We ran r2SCAN on CuPd2Ni [Fm-3m] and found that its Ni 3d orbital occupancy per atom is 8.7, its DOS-weighted average of E − E_F over occupied Ni 3d states is -1.91 eV, its Pd 4d orbital occupancy per atom is 9.4, its DOS-weighted average of E − E_F over occupied Pd 4d states is -2.96 eV, its Cu 3d orbital occupancy per atom is 9.8 and its DOS-weighted average of E − E_F over occupied Cu 3d states is -2.25 eV.
We ran r²SCAN+rVV10 on LaBa2S3 [P-3m1] and found that its Re(ε) at 633 nm is 1.8 and its imaginary permittivity ε″ at 633 nm is 2.0.
When TaPdF6 [C2/m] is calculated with r²SCAN+rVV10, the Pd-site μ_spin magnitude (incl. SOC) is 0.82 Bohr magnetons.
When PuHgTlBr6 [P-31c] is calculated with r²SCAN+U, the minimum mercury–bromine bond distance d_min is 2.84 Å, the minimum plutonium–bromine bond distance d_min is 2.90 Å and the minimum thallium–bromine bond distance d_min is 3.32 Å.
When AgHoBaSe3 [Cmcm] is calculated with r²SCAN+rVV10, the Se 4p-band center vs. VBM (occupied states) is -2.31 eV.
We ran r²SCAN+U+rVV10 on ungemachite (K3Na8Fe(NO3)2(SO4)6·6H2O) and found that its unsigned quadrupole coupling constant (QCC) of S is 5.32 MHz and its highest NQR transition frequency for S is 2.67 MHz.
When TaSn2 [Fddd] is calculated with r2SCAN, the wavelength of the dip in reflectivity is 440 nm and the dip reflectivity R_dip is 48 %.
We ran r²SCAN+U on InPtFeO6 [P42nm] and found that its Fe 3d orbital occupancy per atom is 5.6, its Fe 3d-band center vs. VBM (occupied states) is -5.70 eV, its Pt 5d orbital occupancy per atom is 7.1, its Pt 5d-band center vs. VBM (occupied states) is -4.78 eV, its In 5s orbital occupancy per atom is 0.5 and its In 5s-band center vs. VBM (occupied states) is -5.11 eV.
We ran r2SCAN on Pb3La5I [P63/mcm] and found that its C_abs/V of a small sphere in water (400–700 nm) is 15 μm²/μm³ and its C_abs/V of a small sphere in water (700–1350 nm) is 5.4 μm²/μm³.
Experiment gives Ta2O5 (amorphous) a Young's modulus of 140 GPa (500 nm thick deposited film, nanoindentation). Experiment gives Ta2O5 (phase not stated) a shear modulus of 58 GPa (effective C44 of textured sputtered film, surface acoustic waves), a Poisson's ratio of 0.23 (deposited film) and a density of 8.2 g/cm³ (given as specific gravity). We ran r2SCAN on Ta2O5 [Cmcm] and found that its modulus of rigidity (G) is 36.9 GPa, its tensile modulus is 101 GPa, its Poisson's ratio is 0.36, its density is 7.47 g cm⁻³, its bulk modulus B is 112 GPa and its universal elastic anisotropy index is 2.9.
We ran r2SCAN on Al3Zr2Mg [R-3m] and found that its colour parameter L* is 79, its CIELAB a* (+ red, − green) is 1, its CIE 1976 b* coordinate is 1 and its metric chroma C*_ab is 2.
We ran r2SCAN on Zn4Au3PdLa2 [P-4m2] and found that its mean Bader charge on lanthanum atoms is 1.65 e, its mean Bader charge on palladium atoms is -0.72 e, its mean Bader charge on gold atoms is -1.16 e and its mean Bader charge on zinc atoms is 0.22 e.
We ran r2SCAN on Ca3Pd4Sb4 [Immm] and found that its EFG V_zz (Pd) is -3.71 ×10²¹ V/m², its electric field gradient asymmetry η at the palladium nucleus is 0.03, its unsigned quadrupole coupling constant (QCC) of Pd is 59.1 MHz and its highest NQR transition frequency for Pd is 17.7 MHz.
When SnBa4P [C2/c] is calculated with r2SCAN, the P 3p orbital occupancy per atom is 5.0 and the DOS-weighted average of E − E_F over occupied P 3p states is -1.89 eV.
When Pd3AuO6 [Cmmm] is calculated with r2SCAN, the modulus of rigidity (G) is 51.9 GPa, the tensile modulus is 142 GPa, the Poisson's ratio is 0.37, the density is 8.72 g cm⁻³, the bulk modulus B is 181 GPa and the universal elastic anisotropy index is 0.86.
When Cs3InS3O12 [R3c] is calculated with r2SCAN, the mean atomic volume is 18.2 Å^3/atom.